Simulation summary

compound & space group & method & result \\
\hline
NpCe$_{3}$Ca$_{2}$N$_{6}$ & C2/m & r2SCAN & magnetisation 0.30 T; spin polarisation at Fermi level 87 % \\
Mo$_{3}$Hf$_{3}$AsP$_{2}$ & P$\bar{6}$2m & r2SCAN & unscreened plasma energy of free electrons 2.44 eV; least unscreened plasma energy over polarisations 2.05 eV; lowest plasmon 21.32 eV; sunlight absorbed by an opaque piece 49 %; daylight through a 10 nm film 15 %; width of hyperbolic range 0.00 eV \\
AlAg$_{2}$F$_{6}$ & P2$_{1}$/c & r2SCAN & site moments (Ag) 0.33 μB \\
Rb$_{6}$OBr$_{4}$ & R$\bar{3}$c & r2SCAN+rVV10 & electron effective mass 0.40 m_e \\
MgSi & Cmcm & r2SCAN & shear modulus 19.1 GPa; Young's modulus 52.4 GPa; Poisson ratio 0.37; density 2.34 g/cm³; hydrostatic bulk modulus 66.8 GPa; universal anisotropy index 6.0 \\
Ga$_{4}$AuCu$_{3}$Y$_{2}$ & P$\bar{4}$m2 & r2SCAN & electrons per atom (filled shells, Y 4d) 2.1; band centre from the Fermi level (filled shells, Y 4d) -2.33 eV; electrons per atom (filled shells, Cu 3d) 9.7; band centre from the Fermi level (filled shells, Cu 3d) -3.42 eV; electrons per atom (filled shells, Au 5d) 9.5; band centre from the Fermi level (filled shells, Au 5d) -5.33 eV \\
La3NiWO6S3 & P63/m & r2SCAN & states at the Fermi level 0.086 per eV per atom \\
HgNaRbF$_{6}$ & P312 & r2SCAN & electron mass (in the ab plane) 17 m_e; electron mass (along c) 22 m_e \\